Ge1 O6 Sn3 (space group R3, no. 146) was studied in DFT-r2SCAN, where its shear modulus equals 22 GPa and its Young's modulus equals 55 GPa.

Within DFT-r2SCAN, O13 W4 (space group P1, no. 1) is found to have a volume of 15.9 Å³/atom.

Os1 Ru1 Si2 (space group P2₁, no. 4) was studied in DFT-r2SCAN, where its bulk modulus equals 224 GPa.

Zn2Ge2AsP3 (space group C2) was studied in DFT-r2SCAN, where its static permittivity that screens a point charge equals 12.8.

Within DFT-r2SCAN, Cd1 Ge1 In3 N5 (space group P2₁, no. 4) is found to have a formation energy of -0.10 eV/atom.

Within r2SCAN+rVV10, Al1 Ca1 Cl1 O5 Y2 (space group P4/nmm, no. 129) is found to have a density of 4.48 g/cm³, an energy above competing phases of 90 meV/atom and a cohesive energy of 6.52 eV/atom.

cubic cadmium sulfide (space group F-43m, no. 216) was studied in DFT-HSE06, where its magnetic moment equals 0.00 μB/atom.

Within r2SCAN+rVV10, RbY21Ni14Si14Cl14 (space group P-3) is found to have a bulk modulus of 24 GPa.

Rh4SbAs3 (space group Pm) was studied in r2SCAN+rVV10, where its density equals 9.68 g/cm³, its energy above competing phases equals 33 meV/atom, its cohesive energy equals 4.91 eV/atom and its states at Fermi level equals 0.43 per eV per atom.

Within DFT-r2SCAN, Ba5 O12 Zr4 (space group I4/mmm, no. 139) is found to have a bulk modulus of 121 GPa.

Ni1 O28 Ti13 (space group C2/m, no. 12) was studied in r2SCAN+U, where its formation energy equals -3.09 eV/atom.

Within DFT-r2SCAN, Al1 Ca2 Pd7 (space group P4/mmm, no. 123) is found to have a bulk modulus of 116 GPa.